Calculated properties

one-shot HSE06 on r²SCAN+rVV10 orbitals and geometries gives a t-HfO₂ (101) slab in vacuum (P42/nmc, 6 cation layers) (indexed on a 3.6 × 3.6 × 5.2 Å cell, with 2 H2O taken up on each face, doped with 2 Gd for Hf and 1 O vacancy per 45 Å² cell, dopants in the outermost cation layer at the face with the lower vacuum level before doping) (remark: not checked against measurements; includes the doped film's leaving its phase; sensitive to the arrangement of H; the k-mesh can miss a band edge; 4f levels left out) an ionisation energy (face with the higher vacuum level before doping) of 7.72 eV, an ionisation energy (face with the lower vacuum level before doping) of 4.45 eV, an electron affinity (face with the higher vacuum level before doping) of 4.17 eV, an electron affinity (face with the lower vacuum level before doping) of 0.90 eV and a calculated band gap (counting any surface states) of 3.56 eV.
one-shot HSE06 on r²SCAN+rVV10 orbitals and geometries predicts that a free-standing (211) film of 5 cation layers cut from antipolar orthorhombic (Pbca) Hf0.5Zr0.5O2 (indexed on a 10.0 × 5.2 × 5.1 Å cell, Hf and Zr in alternate planes, with 4 × (O replaced by 2 F) on each face per 90 Å² cell) (remark: not checked against measurements; the k-mesh can miss a band edge) has an ionisation energy (face with the higher vacuum level) of 9.05 eV, an ionisation energy (face with the lower vacuum level) of 8.98 eV, an electron affinity (face with the higher vacuum level) of 3.34 eV, an electron affinity (face with the lower vacuum level) of 3.27 eV and a calculated band gap (counting any surface states) of 5.71 eV.
HSE06 on r²SCAN+rVV10 geometries predicts that a P-3m1 hexagonal La₂O₃ (0001) film, free-standing, 8 cation layers (indices in the a, b, c = 3.9, 3.9, 6.1 Å setting, adsorbate-free) (remark: not checked against measurements; the k-mesh can miss a band edge) has an ionisation energy (mean of both faces) of 6.32 eV, an electron affinity (mean of both faces) of 1.02 eV and a calculated band gap (counting any surface states) of 5.30 eV.
one-shot HSE06 on r²SCAN+rVV10 orbitals and geometries gives an unsupported 6-cation-layer (111) slab cleaved from ferroelectric o-ZrO₂ (Pca21) (c-polarized, +P face with 1 extra OH⁻ and −P face with 1 extra H⁺, doped 2 La for Zr with 1 O vacancy per 46 Å² cell, dopants at the −P surface) (remark: not checked against measurements; includes a lasting rearrangement of the host; sensitive to the arrangement of H; the k-mesh can miss a band edge) an ionisation energy (polarization's positive face) of 7.29 eV, an ionisation energy (polarization's negative face) of 6.26 eV, an electron affinity (polarization's positive face) of 2.04 eV, an electron affinity (polarization's negative face) of 1.01 eV and a calculated band gap (counting any surface states) of 5.26 eV.